Simulation summary

hydroxyl-terminated wurtzite ZnO(0001) with bridging OH at a surface density of 5.6 nm⁻², surface Zn atom (bonded to 3 O, and to F of the adsorbate; 1.2 Å below the adsorbate-free surface's top heavy atom) beside reacted NF3 (split into NO (with O from the slab, on O) and 3 × F (on Zn)), surface concentration Γ = 0.92 nm⁻² | r2SCAN+rVV10 (remark: the slab has an unscreened polarization field; other products may be lower) | distance from Zn to its nearest bonded O neighbour 1.95 Å | d_max(Zn–O) 2.04 Å | length of the Zn-F bond to the adsorbed species 2.11 Å